DFT results

We ran r2SCAN on Au1 Ba6 Zn5 in Cmmm, No. 65 and found that its C_abs/V of a small sphere in water (400–700 nm) is 40 μm²/μm³ and its C_abs/V of a small sphere in water (700–1350 nm) is 8.5 μm²/μm³.
When Au1 Bi1 Cu1 in P3̄m1, No. 164 is calculated with r2SCAN+rVV10, the C_abs/V of a small sphere in water (400–700 nm) is 15 μm²/μm³ and the C_abs/V of a small sphere in water (700–1350 nm) is 3.0 μm²/μm³.
When Al1 Cu1 Pd1 Sr1 in R3m, No. 160 is calculated with r2SCAN, the C_abs/V of a small sphere in water (400–700 nm) is 39 μm²/μm³ and the C_abs/V of a small sphere in water (700–1350 nm) is 4.1 μm²/μm³.
We ran r2SCAN on La2Co3 in Cmce and found that its C_abs/V of a small sphere in water (400–700 nm) is 12 μm²/μm³ and its C_abs/V of a small sphere in water (700–1350 nm) is 4.1 μm²/μm³.
When B12 Sc1 Sr1 in P4/mmm, No. 123 is calculated with r2SCAN, the C_abs/V of a small sphere in water (400–700 nm) is 11 μm²/μm³ and the C_abs/V of a small sphere in water (700–1350 nm) is 10 μm²/μm³.
When Ba1 Ga1 Sc1 in P4/nmm, No. 129 is calculated with r2SCAN, the C_abs/V of a small sphere in water (400–700 nm) is 17 μm²/μm³ and the C_abs/V of a small sphere in water (700–1350 nm) is 4.9 μm²/μm³.
We ran r2SCAN on Pd12 Sn3 Y1 in P4/mmm, No. 123 and found that its C_abs/V of a small sphere in water (400–700 nm) is 14 μm²/μm³ and its C_abs/V of a small sphere in water (700–1350 nm) is 3.3 μm²/μm³.
We ran r2SCAN on Hf1 Ta1 Tc2 in Fm3̄m, No. 225 and found that its C_abs/V of a small sphere in water (400–700 nm) is 6.7 μm²/μm³ and its C_abs/V of a small sphere in water (700–1350 nm) is 7.7 μm²/μm³.
When In in Cmce, No. 64 is calculated with r2SCAN, the C_abs/V of a small sphere in water (400–700 nm) is 8.1 μm²/μm³ and the C_abs/V of a small sphere in water (700–1350 nm) is 3.1 μm²/μm³.
When Fe1 Ni1 Pt1 Ta1 in Pmmm, No. 47 is calculated with r2SCAN, the C_abs/V of a small sphere in water (400–700 nm) is 9.4 μm²/μm³ and the C_abs/V of a small sphere in water (700–1350 nm) is 3.3 μm²/μm³.
When C2 S2 Sc3 Ti1 in P3m1, No. 156 is calculated with r2SCAN, the C_abs/V of a small sphere in water (400–700 nm) is 12 μm²/μm³ and the C_abs/V of a small sphere in water (700–1350 nm) is 3.9 μm²/μm³.
When Ag1 Ba2 Sn1 in P2₁/m, No. 11 is calculated with r2SCAN, the C_abs/V of a small sphere in water (400–700 nm) is 24 μm²/μm³ and the C_abs/V of a small sphere in water (700–1350 nm) is 7.2 μm²/μm³.
We ran r2SCAN on B1 Mg3 Rh3 Zn2 in P6̄2m, No. 189 and found that its C_abs/V of a small sphere in water (400–700 nm) is 12 μm²/μm³ and its C_abs/V of a small sphere in water (700–1350 nm) is 5.4 μm²/μm³.
When Mn3 S4 in Fd3̄m, No. 227 is calculated with r2SCAN, the C_abs/V of a small sphere in water (400–700 nm) is 14 μm²/μm³ and the C_abs/V of a small sphere in water (700–1350 nm) is 13 μm²/μm³.
We ran r2SCAN on Au1 Ca2 Sn1 in Fm3̄m, No. 225 and found that its C_abs/V of a small sphere in water (400–700 nm) is 28 μm²/μm³ and its C_abs/V of a small sphere in water (700–1350 nm) is 7.6 μm²/μm³.
When Ni1 S1 in P6₃/m, No. 176 is calculated with r2SCAN, the C_abs/V of a small sphere in water (400–700 nm) is 37 μm²/μm³ and the C_abs/V of a small sphere in water (700–1350 nm) is 6.4 μm²/μm³.
We ran r2SCAN on Cu1 P1 Sr1 in P6₃/mmc, No. 194 and found that its C_abs/V of a small sphere in water (400–700 nm) is 9.5 μm²/μm³ and its C_abs/V of a small sphere in water (700–1350 nm) is 0.12 μm²/μm³.
When BaMg5 in F-43m is calculated with r2SCAN, the C_abs/V of a small sphere in water (400–700 nm) is 15 μm²/μm³ and the C_abs/V of a small sphere in water (700–1350 nm) is 2.9 μm²/μm³.
When C2 S1 Sb1 Sc4 in P6̄m2, No. 187 is calculated with r2SCAN, the C_abs/V of a small sphere in water (400–700 nm) is 18 μm²/μm³ and the C_abs/V of a small sphere in water (700–1350 nm) is 6.9 μm²/μm³.
When La3RhAu2 in C2/m is calculated with r2SCAN, the C_abs/V of a small sphere in water (400–700 nm) is 23 μm²/μm³ and the C_abs/V of a small sphere in water (700–1350 nm) is 3.8 μm²/μm³.
We ran r2SCAN on La2Ni3AgSb4 in P-4m2 and found that its C_abs/V of a small sphere in water (400–700 nm) is 16 μm²/μm³ and its C_abs/V of a small sphere in water (700–1350 nm) is 6.5 μm²/μm³.
When Ir7 V3 in C2/m, No. 12 is calculated with r2SCAN, the C_abs/V of a small sphere in water (400–700 nm) is 6.4 μm²/μm³ and the C_abs/V of a small sphere in water (700–1350 nm) is 2.4 μm²/μm³.
When La4In in I4/m is calculated with r2SCAN, the C_abs/V of a small sphere in water (400–700 nm) is 15 μm²/μm³ and the C_abs/V of a small sphere in water (700–1350 nm) is 3.5 μm²/μm³.
When TaBe12 in I4/mmm is calculated with r2SCAN, the C_abs/V of a small sphere in water (400–700 nm) is 15 μm²/μm³ and the C_abs/V of a small sphere in water (700–1350 nm) is 5.8 μm²/μm³.